First-principles data

formula & system & method & remark & result \\
\hline
gas-phase reaction SiCl2(py) → SiCl2 + pyridine & py: pyridine & CCSD(T)//PBE0-D3(BJ) & not checked against measurements & BDE at 298 K 99.5 kJ mol⁻¹ \\
gas-phase reaction WO2Br2 → WO2Br + Br & - & CCSD(T)//PBE0-D3(BJ) & - & BDE at 298 K 380.3 kJ mol⁻¹ \\
gas-phase reaction AsMe2Et → AsMe2 + Et & - & PBE0-D3(BJ) & - & BDE at 298 K 251.9 kJ mol⁻¹; reaction entropy at 298 K and 1 bar 185 J/(mol K) \\
gas-phase reaction AsH2(NEt2) → AsH2 + NEt2 & - & PBE0-D3(BJ) & not checked against measurements & BDE at 298 K 208.4 kJ mol⁻¹; reaction entropy at 298 K and 1 bar 174 J/(mol K) \\
the gas-phase reaction TaCl3(OiPr)2 → TaCl3(OiPr) + OiPr & - & ωB97M-V//PBE0-D3(BJ) & not checked against measurements & BDE at 298 K 406.7 kJ mol⁻¹; Gibbs free energy change of the reaction at 298 K and 1 bar 346 kJ mol⁻¹; Gibbs free energy change of the reaction at 500 K and 1 bar 303 kJ mol⁻¹; Gibbs free energy change of the reaction at 700 K and 1 bar 260 kJ mol⁻¹ \\
gas-phase reaction Mo(acac)3 → Mo(acac)2 + acac & acac: acetylacetonato & ωB97M(2)//PBE0-D3(BJ) & not checked against measurements & BDE at 298 K 407.4 kJ mol⁻¹ \\
gas-phase reaction AuMe(PMe3) → AuMe + PMe3 & - & CCSD(T)//PBE0-D3(BJ) & - & BDE at 298 K 185.8 kJ mol⁻¹ \\
gas-phase reaction Cr(CO)5(NCMe) → Cr(CO)4(NCMe) + CO & NCMe: acetonitrile & PBE0-D3(BJ) & this method missed its lab check & BDE at 298 K 163.4 kJ mol⁻¹; reaction entropy at 298 K and 1 bar 174 J/(mol K) \\
gas-phase reaction AuMe(PF3) → AuMe + PF3 & - & r2SCAN-D4//PBE0-D3(BJ) & this method missed its lab check & BDE at 298 K 155.0 kJ mol⁻¹ \\
gas-phase reaction As(NHtBu)3 → As(NHtBu)2 + NHtBu & - & ωB97M-V//PBE0-D3(BJ) & not checked against measurements & BDE at 298 K 271.2 kJ mol⁻¹; Gibbs free energy change of the reaction at 298 K and 1 bar 205 kJ mol⁻¹; Gibbs free energy change of the reaction at 500 K and 1 bar 157 kJ mol⁻¹; Gibbs free energy change of the reaction at 700 K and 1 bar 110 kJ mol⁻¹ \\
gas-phase reaction SiMe3(iPr-amd) → SiMe3 + iPr-amd & iPr-amd: N,N'-diisopropylacetamidinato & ωB97M-V//PBE0-D3(BJ) & not checked against measurements & BDE at 298 K 394.6 kJ mol⁻¹; Gibbs free energy change of the reaction at 298 K and 1 bar 331 kJ mol⁻¹; Gibbs free energy change of the reaction at 500 K and 1 bar 287 kJ mol⁻¹; Gibbs free energy change of the reaction at 700 K and 1 bar 244 kJ mol⁻¹ \\
gas-phase reaction ZnCl(OAc) → ZnCl + OAc & - & ωB97M-V//PBE0-D3(BJ) & not checked against measurements & BDE at 298 K 431.0 kJ mol⁻¹; Gibbs free energy change of the reaction at 298 K and 1 bar 382 kJ mol⁻¹; Gibbs free energy change of the reaction at 500 K and 1 bar 347 kJ mol⁻¹; Gibbs free energy change of the reaction at 700 K and 1 bar 312 kJ mol⁻¹ \\
gas-phase reaction Si(NEtMe)(OMe)3 → Si(NEtMe)(OMe)2 + OMe & - & ωB97M(2)//PBE0-D3(BJ) & not checked against measurements & BDE at 298 K 513.2 kJ mol⁻¹ \\
gas-phase reaction SnMe3(OH) → SnMe2(OH) + Me & - & ωB97M-V//PBE0-D3(BJ) & - & BDE at 298 K 288.6 kJ mol⁻¹; Gibbs free energy change of the reaction at 298 K and 1 bar 242 kJ mol⁻¹; Gibbs free energy change of the reaction at 500 K and 1 bar 209 kJ mol⁻¹; Gibbs free energy change of the reaction at 700 K and 1 bar 176 kJ mol⁻¹ \\
gas-phase reaction NbCl5(py) → NbCl5 + pyridine & py: pyridine & ωB97M(2)//PBE0-D3(BJ) & not checked against measurements & BDE at 298 K 117.7 kJ mol⁻¹ \\
gas-phase reaction Ga(acnac)3 → Ga(acnac)2 + acnac & acnac: 4-methylamino-3-penten-2-onato & ωB97M-V//PBE0-D3(BJ) & not checked against measurements; the program warned about an electronic state & BDE at 298 K 403.7 kJ mol⁻¹; Gibbs free energy change of the reaction at 298 K and 1 bar 330 kJ mol⁻¹; Gibbs free energy change of the reaction at 500 K and 1 bar 280 kJ mol⁻¹; Gibbs free energy change of the reaction at 700 K and 1 bar 232 kJ mol⁻¹ \\
gas-phase reaction Fe(CO)4(PMe3) → Fe(CO)3(PMe3) + CO & - & ωB97M-V//PBE0-D3(BJ) & this method missed its lab check; unsure, as CCSD(T) disagrees; a ground state's spin is unsure & BDE at 298 K 154.1 kJ mol⁻¹; Gibbs free energy change of the reaction at 298 K and 1 bar 95 kJ mol⁻¹; Gibbs free energy change of the reaction at 500 K and 1 bar 54 kJ mol⁻¹; Gibbs free energy change of the reaction at 700 K and 1 bar 14 kJ mol⁻¹ \\
gas-phase reaction Te(NMe2)2 → Te(NMe2) + NMe2 & - & PBE0-D3(BJ) & not checked against measurements & BDE at 298 K 164.7 kJ mol⁻¹; reaction entropy at 298 K and 1 bar 197 J/(mol K) \\
gas-phase reaction Pt(acac)2 → Pt(acac) + acac & acac: acetylacetonato & CCSD(T)//PBE0-D3(BJ) & not checked against measurements & BDE at 298 K 469.5 kJ mol⁻¹ \\
gas-phase reaction Ti(NMe2)3(acac) → Ti(NMe2)2(acac) + NMe2 & acac: acetylacetonato & ωB97M-V//PBE0-D3(BJ) & not checked against measurements & BDE at 298 K 254.5 kJ mol⁻¹; Gibbs free energy change of the reaction at 298 K and 1 bar 197 kJ mol⁻¹; Gibbs free energy change of the reaction at 500 K and 1 bar 157 kJ mol⁻¹; Gibbs free energy change of the reaction at 700 K and 1 bar 117 kJ mol⁻¹ \\
gas-phase reaction Ge(SiH3)4 → Ge(SiH3)3 + SiH3 & - & ωB97M(2)//PBE0-D3(BJ) & - & BDE at 298 K 295.9 kJ mol⁻¹ \\
the gas-phase reaction SnF4(C2H4) → SnF4 + C2H4 & - & ωB97M(2)//PBE0-D3(BJ) & not checked against measurements; a ligand is only loosely held & BDE at 298 K 31.2 kJ mol⁻¹ \\
gas-phase reaction MgBr2 → MgBr + Br & - & CCSD(T)//PBE0-D3(BJ) & not checked against measurements & BDE at 298 K 397.0 kJ mol⁻¹ \\
gas-phase reaction NbCl5(OH2) → NbCl5 + H2O & - & CCSD(T)//PBE0-D3(BJ) & not checked against measurements & BDE at 298 K 62.4 kJ mol⁻¹ \\